Calculated properties

At the PET-MAD-S 1.6 (machine-learned potential) level, TiWN2 in P3m1 shows an energy relative to the P-6m2 order with 8% unlike pairs of -81.14 meV/atom.
At the LAK level, MoWN2 (molybdenum tungsten nitride) in P3m1, trigonal (remark: doubtful: it includes the strain energy of another functional's geometry) shows an energy relative to the P-6m2 order with 8% unlike pairs of -13.66 meV/atom.